Calculated properties

| formula | space group | method | magnetic moment [μB/atom] |
|---|---|---|---|
| CaSi2CN2 | P21 | r2SCAN | 0.00 |
| GdCo2Si2 | I4/mmm | PBE | 0.00 |